Simulation summary

According to G0W0 from r²SCAN, FeVSbO6 [P42nm, no. 102] has a minimum spin-conserving direct band gap (r2SCAN+G0W0) of 1.66 eV, an exchange splitting of the conduction band minimum from G0W0 on top of r2SCAN of 0.00 eV, a QP gap E_g from r2SCAN-based G0W0 of 1.66 eV and a spin splitting ΔE_VBM (G₀W₀/r²SCAN) of 0.00 eV.

At the derived from r²SCAN and from the RPA on the volume (on r²SCAN's orbitals) level, Li6O(PO4)Cl [F-43m] shows a relative contraction on going to the RPA of 0.6 %.

According to r2SCAN, WCo3 [P-6m2, no. 187] has a max. atomic moment of 1.98 μB, a saturation magnetisation μ_0M_s of 0.00 T, an abs(P(E_F)) of 0.00 % and a ferromagnetic stabilization energy relative to the lowest competing magnetic order of -5 meV per magnetic atom.

According to r2SCAN, NiCd [Fd-3m, no. 227] has a K_0 of 106 GPa.

According to DFT (r²SCAN), YCrTeO6 [P-31c] (start: r²SCAN) has a r2SCAN mean-field band gap underlying one-shot GW of 2.89 eV.

At the r²SCAN+rVV10 level, Pb5ZrTi4O15 [Cmm2, no. 35] shows an E_f of -2.63 eV/atom.

At the derived from the RPA on the volume (on r²SCAN's orbitals) level, Ga2SnTe [I-42d] shows a density (RPA) of 5.42 g/cm3.

According to r²SCAN+U, RbCuO2 [Cmcm, no. 63] has a K_0 of 38 GPa.